Simulation summary

TaNbVW (space group F-43m) by r²SCAN => lattice constant a 6.394 Å, density 12.92 g/cm³, mean distance to the nearest neighbour 2.769 Å, shortest distance between two atoms 2.769 Å; vs expt.: TaNbVW (Im-3m): density = 12.65 g/cm³ (polycrystal, as-cast)
SrMg2Zn2In2 (space group R-3m), (11-20) face, 9.2 Å film by HSE06 => density of states within about 0.2 eV of the Fermi level 0.363 states/eV per atom
La3RhAg2In3 (space group P-62m), (10-10) face, 13.0 Å film by PBEsol => density of states within about 0.2 eV of the Fermi level 0.908 states/eV per atom
MgRuAs (space group P-62m) by HSE12 => computed band gap 0.00 eV
ordered MgSe0.25Te0.75 (space group R3m), (11-20) face, 6.7 Å film by r²SCAN => ionization energy 5.91 eV
Y6Bi2Sb3Te (space group C2/m), neutral Y interstitial, 36-atom cell, from the pure elements by r²SCAN => formation energy 4.23 eV
SrPdP (space group Amm2) by HSE06 => computed band gap 0.00 eV
Ca2TiRh4As3 (space group P-4m2), Pb replacing As (4-fold site), 1 in 9 by r2SCAN+rVV10 => substitution energy 1.79 eV